Simulation summary

Q: What does TASK give for a 2D sheet of sodium hexachloropalladate(IV) (R-3) (3 ML)?
A: The EA is 6.08 eV.

Q: What does DFT-r2SCAN give for the (110) surface plane of K2NaRhF6 (Fm-3m) (5.9 Å thin film)?
A: The EA is 2.82 eV.

Q: What does r²SCAN+SOC give for the (010) surface plane of CsPdBr3 (C2/m) (21.4 Å thin film)?
A: The EA is 4.75 eV.

Q: What does DFT-HSE06 give for the (010) surface plane of KNaPdS2 (Cmc21) (22.0 Å thin film)?
A: The EA is 2.99 eV.